{"formula": "GeSb2S4", "sg": "R-3m", "case": "-3% biaxial strain in the (0001) plane, other dimensions held", "xc": "DFT-HSE06", "calculated band gap Eg [eV]": 0.59}
{"formula": "gamma′-trinickel aluminide", "case": "+3.6% biaxial strain in the (110) plane", "xc": "PBEsol+DMFT", "largest long-lived d-shell local moment in the paramagnetic state [μB]": 0.170, "instantaneous d-shell moment (maximum over sites) [μB]": 1.009, "effective mass enhancement": 1.732}
{"formula": "InGa3SbAs3", "sg": "Amm2", "case": "at 2 GPa", "xc": "SevenNet-l3i5 (machine-learned potential)", "remark": "without LO-TO splitting", "highest optical phonon frequency at Γ [1/cm]": 224}
{"formula": "InGa2P2Bi", "sg": "Cm", "xc": "DFT-r2SCAN", "mean bond length between the Bi site and its 4 nearest neighbours [Å]": 2.738}
{"formula": "YGaF6", "sg": "R-3", "case": "on the lattice of InGaF6", "xc": "DFT-HSE06", "calculated band gap Eg [eV]": 9.42}
{"formula": "VMo2CrO6", "sg": "R3", "case": "at 4 GPa", "xc": "DFT-r2SCAN", "remark": "without LO-TO splitting", "highest optical phonon frequency at Γ [1/cm]": 695}
{"formula": "BaPbWO6", "sg": "P312", "case": "at 4 GPa", "xc": "DFT-r2SCAN", "ΔV/V [%]": -5.177}
{"formula": "Ti5Ge", "sg": "Cmmm", "xc": "DFT-r2SCAN", "ρ_calc [g/cm³]": 5.250, "mean nearest-neighbour (NN) spacing [Å]": 2.754, "unit-cell parameter a [Å]": 3.942, "lattice parameter b [Å]": 13.02, "c-axis length [Å]": 3.846, "avg. 1NN shell distance (Ti site) [Å]": 2.981}
{"formula": "TaNbMo6", "sg": "P4/mmm", "case": "+1% biaxial strain in the (100) plane", "xc": "DFT-r2SCAN", "remark": "without LO-TO splitting", "highest optical phonon frequency at Γ [1/cm]": 257}
{"formula": "Gd5In", "sg": "P4/mmm", "xc": "DFT-PBEsol", "V/N [A^3/atom]": 29.3}
{"formula": "YAgO2", "sg": "C2/m", "xc": "MACE-MPA-0 (machine-learned potential)", "E_f [eV per atom]": -2.40}
{"formula": "HgZn2S3", "sg": "R3m", "xc": "mTASK", "CBM effective mass [m_e]": 0.22}
{"formula": "PtNiSi", "sg": "P3m1", "case": "+1.2% uniaxial strain along [1-100]", "xc": "DFT-PBEsol", "density of states within about 0.2 eV of the Fermi energy [states/eV per atom]": 0.411, "isotropically averaged Drude plasma energy [eV]": 5.349, "ρ0λ averaged over transport directions [10⁻¹⁶ Ω m²]": 10.88, "total energy per atom referenced to zero strain [meV/atom]": 1.010, "stress along the uniaxial loading direction (positive for tension) [GPa]": 2.079}
{"formula": "La4Au2Zn3Ag3", "sg": "Fmm2", "xc": "DFT-HSE06", "V/N [A^3/atom]": 24.1}
{"formula": "Mg3Te2S", "sg": "Cc", "case": "at 1 GPa", "xc": "vdW-DF-cx", "calculated band gap Eg [eV]": 2.46}
{"formula": "ZnPtAs", "sg": "F-43m", "case": "on the lattice of MgPtAs", "xc": "DFT-r2SCAN", "resistivity ρ at 300 K [μΩ·cm]": 37.6}
{"formula": "ordered In0.8Al0.2N", "sg": "R3m", "xc": "DFT-PBEsol", "remark": "without LO-TO splitting", "highest optical phonon frequency at Γ [1/cm]": 736}
{"formula": "VMo", "sg": "Pm-3m", "case": "1 + 1 superlattice", "xc": "DFT (LDA)", "calculated band gap Eg [eV]": 0.00}
{"formula": "PbSnZn2Te4", "sg": "I-4", "xc": "DFT-r2SCAN", "E_f [eV per atom]": -0.30}
{"formula": "Pt2Al", "sg": "Fm-3m", "xc": "HSE12s", "calculated band gap Eg [eV]": 0.00}
{"formula": "Ta2Mo", "sg": "Cmcm", "xc": "rev-vdW-DF2", "V/N [A^3/atom]": 17.1}
{"formula": "Al2BP2As", "sg": "P3m1", "case": "-0.5% biaxial strain in the (0001) plane", "xc": "PBEsol on HSE06 bands + spin-orbit coupling", "μn (directional avg., T = 300 K) [cm²/(V s)]": 478.7, "electron mobility at room temperature averaged over directions in the strained plane [cm²/(V s)]": 417.3, "out-of-plane component of the electron mobility μn under in-plane strain (300 K) [cm²/(V s)]": 601.4, "directionally averaged hole mobility at room temperature [cm²/(V s)]": 287.6, "μh (strain-plane average, 300 K) [cm²/(V s)]": 400.4, "hole mobility μ⊥ at room temperature (perpendicular to the strain plane) [cm²/(V s)]": 61.91}
{"formula": "NiCu2Sn4", "sg": "C2/m", "case": "+1% uniaxial strain along [001]", "xc": "DFT-PBEsol", "density of states within about 0.2 eV of the Fermi energy [states/eV per atom]": 0.361, "total energy per atom referenced to zero strain [meV/atom]": 0.653, "stress along the uniaxial loading direction (positive for tension) [GPa]": 0.981}
{"formula": "Ca2Ag3Au", "sg": "R-3m", "xc": "vdW-DF-C09", "E_f [eV per atom]": -0.39}
{"formula": "InAl2As2Sb", "sg": "Cm", "xc": "MACE-MPA-0 (machine-learned potential)", "Voigt–Reuss–Hill shear modulus [GPa]": 24.36, "Hill-averaged Young's modulus [GPa]": 63.82, "highest zone-center phonon frequency of the computed cell [1/cm]": 331.1, "Poisson's ratio (Hill)": 0.310, "Vickers hardness HV from an empirical formula [GPa]": 3.679, "vL (polycrystal) [km/s]": 4.440}
{"formula": "HfMoGe", "sg": "Pnma", "case": "+0.5% biaxial strain in the (010) plane", "xc": "DFT-HSE06", "density of states within about 0.4 eV of the Fermi energy [states/eV per atom]": 0.334, "total energy per atom referenced to zero strain [meV/atom]": 0.740, "mean in-plane stress (negative in compression) [GPa]": 1.373}
{"formula": "SrLiAs", "sg": "P-6m2", "xc": "optB88-vdW", "Debye temperature (elastic) [K]": 308.8}
{"formula": "HfPd6Zn", "sg": "P4/mmm", "case": "+1.5% biaxial strain in the (001) plane, other dimensions held", "xc": "SevenNet-0 (machine-learned potential)", "lowest zone-centre optic mode frequency (negative when imaginary) [1/cm]": 72.48}
{"formula": "GaScGe2O7", "sg": "C2", "xc": "DFT-PBEsol", "E_f [eV per atom]": -2.18}
{"formula": "IrPtAl2", "sg": "Cmmm", "xc": "DFT-HSE06", "remark": "without LO-TO splitting", "highest optical phonon frequency at Γ [1/cm]": 345}
{"formula": "BaO4", "sg": "C2/c", "xc": "DFT-PBEsol", "density of states within about 0.4 eV of the Fermi energy [states/eV per atom]": 1.069, "Voigt–Reuss–Hill shear modulus [GPa]": 14.34, "Hill-averaged Young's modulus [GPa]": 39.56, "Poisson's ratio (Hill)": 0.380, "vL (polycrystal) [km/s]": 3.894, "S-wave velocity of the polycrystalline material [km/s]": 1.715}
{"formula": "HfZrGe2O8", "sg": "Cm", "case": "at 15 GPa", "xc": "DFT-r2SCAN", "V/N [A^3/atom]": 11.4}